Task: estimate the r2SCAN+rVV10 on r2SCAN geometries result for an extra La atom in amorphous Ga2O3 (charge +3, Fermi level at mid-gap, mean over cells' lowest sites) (remark: not checked against measurements; a learned potential made the glass).
Answer: E_sol (ref. bulk La) -7.76 eV and solution energy relative to an isolated La atom -11.98 eV

Task: estimate the RPBE//r2SCAN+rVV10 result for the etch reaction SnF4(s) + 3 CH4(g) → SnF(CH3)3(g) + 3 HF(g) of periodic bulk crystal of SnF4 (I4/mmm) (remark: only r2SCAN+rVV10 has a lab check's verdict).
Answer: overall reaction energy, normalised to the number of atoms removed 2.31 eV

Task: estimate the rev-vdW-DF2 result for the band of the antisymmetric C-H stretch of CH3 bonded to N (the higher in wavenumber of 2 such; 3 modes per cell) at the reacting site after the step N-H* + Hf(NMe2)4 → N-Hf(NMe2)3* + HNMe2 on β-Si3N4(0001) with 6.0 NH2 and 6.0 NH per nm² (1.5 nm² cell) (remark: such values missed their lab check in r2SCAN+rVV10; the product may have lower forms).
Answer: intensity-weighted ⟨ν̃_harm⟩ 2982 cm⁻¹

Task: estimate the optB88-vdW//r2SCAN+rVV10 result for the reaction Hf(NMe2)4 → C8H23HfN4* + H* (by C-H scission; Hf(NMe2)4 = tetrakis(dimethylamido)hafnium) at a full inhibitor layer of butanethiol (bound by BuSH → C4H9S* + ½ H2; 5.4 per nm²), less one molecule per cell, on clean Pt(111) surface (simulation cell cross-section 1.67 nm²) (remark: not checked against measurements; a product has no bond to the surface, and might desorb).
Answer: energy of the adsorbed products relative to the separated reactants 0.19 eV

Q: What does RPBE on r2SCAN geometries give for molybdenum interstitial in amorphous Cu50Zr50 (initial guess: largest voids, structure relaxed, mean across sites) (remark: not checked against measurements; a learned potential made the glass)?
A: The E_sol (ref. bulk Mo) is 0.71 eV and the E_sol at the saddle point of the easiest hop, referenced to bulk Mo is 1.63 eV.

Q: What does r2SCAN give for an O atom (bonded to 1 In and 2 Ga; 3.22 Å from the defect) at an O vacancy holding one H (charge -1; as H on metal; the missing O was bonded to 1 In, 1 Ga and 1 Zn; nearest metals Zn at 1.6 Å, Ga at 2.1 Å, In at 2.7 Å, In at 3.6 Å and In at 3.7 Å) in low-density amorphous structure of InGaZnO4 at 5.24 grams per cubic centimetre (remark: such values missed their lab check; a learned potential made the glass; metals trap two of the electrons, and in HSE06 such forms are almost never as stable as charge +1; includes a lasting rearrangement of the glass)?
A: The nuclear quadrupole coupling constant C_Q of ¹⁷O is -3.64 MHz and the ηQ is 0.73.

Q: What does r2SCAN+rVV10//rev-vdW-DF2 give for the reaction AlH(Cp)* → AlH* + (Cp)* on Al-terminated θ-CuAl2(001) (remark: this method puts whole depositions too far uphill)?
A: The ΔE of reaction with adsorbates at infinite separation is -0.05 eV.

Task: estimate the r2SCAN+rVV10 result for pyridine adsorbed on amorphous SiO2 with 2.1 OSiMe3 and 2.1 OH per nm² (coverage 0.69 per nm², intact) (remark: distant slab atoms move, so it may depend on the cell's size; one small patch, and a learned potential made the glass; the surface is metastable, as it has a lower form).
Answer: net QTAIM charge of the adsorbate 0.07 e and E_vac(after adsorption) − E_vac(before adsorption) -0.43 eV

Task: estimate the r2SCAN+rVV10 on rev-vdW-DF2 geometries result for an ordered monolayer of the alkyne C12H5F17 (R-C≡CH → RCC* + ½ H2, R = 1H,1H,2H,2H-perfluorodecyl) on bare W(110) surface (surface density 2.36 molecules per nm², 1 in each cell) (remark: this kind of calculation missed its lab check; such changes were mostly too negative).
Answer: work-function modification Δϕ due to the coating -0.16 eV

Task: estimate the ωB97M-V//ωB97X-D3(BJ) result for the gas-phase dissociation SiMe3(SH)⁺ → SiMe2(SH)⁺ + CH3 (remark: not checked against measurements).
Answer: energy of dissociation at 0 K 1.12 eV

Q: What does ωB97M-V//ωB97X-D3(BJ) give for the gas-phase dissociative ionization e⁻ + TiCpCl → TiCp⁺ + Cl + 2 e⁻ (remark: not checked against measurements)?
A: The thermodynamic threshold (T = 0 K) is 10.95 eV.

Q: What does PBE0-D3(BJ) on r2SCAN+rVV10 geometries give for one H2O molecule in SiBCN (amorphous, 8 at% H, model formula Si28B24N54C8H10) (most stable site in a single supercell, center 1.93 Å from the nearest unperturbed host atom, shortest guest–host distance d(H–N) = 1.58 Å) (remark: not checked against measurements; the glass is a bond-switching model; for the intact gas, which may also react with the glass)?
A: The ΔE_sol (free gas → dissolved state, negative if exothermic) is -1.19 eV.

Task: estimate the HSE06 result for near-interfacial V_O in an amorphous Al2O3/In3GaZn2O8 bilayer, both layers amorphous (layer: amorphous Al2O3, distance from interface 1: 4.2 Å, bonded atoms: 3 Al) (remark: one site in one model; shallow levels aren't counted; a lower structure may be missing).
Answer: charge state stable throughout the band gap of amorphous In3GaZn2O8 2 e

Q: What does HSE06 give for F on O's site in amorphous In-Ga-Zn oxide (In:Ga:Zn = 2:2:1) (at an O site originally bonded to Ga at 1.79 Å, In at 2.10 Å, In at 2.12 Å) (remark: a learned potential made the glass; not checked against measurements; one site in one model)?
A: The E_CBM - E(+/-) is -0.62 eV.

Q: What does PBEsol + Boltzmann transport with a constant mean free path give for La3AlC (Pm-3m) (r2SCAN structure) (remark: the same calculation in r2SCAN missed its lab check)?
A: The apparent carrier concentration from the magnitude of the mean Hall coefficient at 295 K is 5.45 ×10²² cm⁻³ and the Hall mobility at 295 K divided by the mean free path in nm is 0.504 cm² V⁻¹ s⁻¹.

Q: What does DD-r2SCAN give for tellurium on the oxygen site in monoclinic Ga2O3 (O site with Ga coordination number 4 and average bond distance 2.01 Å, supercell moment 0 μB for charge +6, 1 μB for charge +5, metastable atomic arrangement for charge +5) (remark: it has rearranged away from the named sites; the same atoms are lower as another defect; one charge is never the lowest (negative U); an unsure charge correction; such values missed their lab check)?
A: The E_abs for electron photoemission to the conduction band from q = +5 (vertical) is 5.06 eV.

Q: What does r2SCAN+rVV10//rev-vdW-DF2 give for COOH adsorbed on the Ru(0001) surface (remark: the same calculation in rev-vdW-DF2 missed its lab check)?
A: The formation energy E_f with respect to gaseous H2O, CH4 and H2 is 1.11 eV.

Task: estimate the r2SCAN + a Boltzmann size-effect model result for L10 PdZn (P4/mmm) ((111) top surface, current in that plane and perpendicular to [1-10], single crystal with fully diffuse surfaces) (remark: not checked against measurements; its bulk resistivity comes from a calculation that missed its lab check).
Answer: resistivity at 295 K for a film thickness of 5 nm 10.8 uOhm cm, resistivity at 295 K for a film thickness of 10 nm 7.40 uOhm cm and resistivity at 295 K for a film thickness of 20 nm 5.42 uOhm cm

Q: What does rev-vdW-DF2 give for CH3C(CH2)NCCH2 adsorbed on the Si-terminated NiSi2(111) surface (remark: this method missed its lab check on binding energies)?
A: The harmonic Gibbs free energy of adsorption at 10 Pa and 200 °C is -0.88 eV, the harmonic Gibbs free energy of adsorption at 10 Pa and 300 °C is -0.56 eV and the harmonic Gibbs free energy of adsorption at 10 Pa and 400 °C is -0.25 eV.

Q: What does ωB97M-V//ωB97X-D3(BJ) give for the gas-phase dissociation RhCp(CO)(PF3) → RhCp(PF3) + CO (remark: not checked against measurements; far from the other functionals; a ground state's spin is unsure)?
A: The bond dissociation energy D_0 is 2.21 eV.

Q: What does DD-RSH-CAM give for lanthanum on the aluminum site in monoclinic Al7InN8 (Cm) (atomically ordered alloy, substitution at the 2a Wyckoff site, 4 neighbouring N atoms, average site–N distance 1.91 Å) (remark: a charge may not be stable)?
A: The most positive thermodynamically stable charge state is 2 e and the lowest stable net charge is 0.00 e.

Q: What does transition-state theory on rev-vdW-DF2//r2SCAN+rVV10 give for the reaction SiMe3(OMe) → C4H11OSi* + H* (by C-H scission, on the surface's metal atoms; SiMe3(OMe) = methoxytrimethylsilane) on clean TiN(100) (lateral cell area 1.16 nm², under 10 Pa of gas) (remark: this method missed its lab check on sticking probabilities; assumes that the H is carried off; with estimated vibrations)?
A: The log10 of the site-normalized net reaction rate in s⁻¹ at 150 °C, with competing channels neglected is -9.5, the log10 of the site-normalized net reaction rate in s⁻¹ at 250 °C, with competing channels neglected is -8.1, the log10 of the site-normalized net reaction rate in s⁻¹ at 350 °C, with competing channels neglected is -7.0 and the log10 of the site-normalized net reaction rate in s⁻¹ at 450 °C, with competing channels neglected is -6.3.

Task: estimate the harmonic transition-state theory on RPBE//rev-vdW-DF2 result for the decomposition of surface-bound SiClN(CH3)2 to surface-bound N(CH3)2 and SiCl on silicon-terminated tetragonal MoSi2(112) (remark: the surface itself rearranges).
Answer: log10 of the reverse rate constant in s⁻¹ at 300 °C, per site at unit coverages 8.3

Task: estimate the PBEsol + Landauer transport result for the Σ19 (116)[1-10] symmetric tilt grain boundary in bcc Nb (remark: the same calculation in r2SCAN missed its lab check).
Answer: resistance-area product 0.627 fΩ m², R̄ 55.0 % and G/A (Landauer) 0.8774 ×10¹⁵ S/m²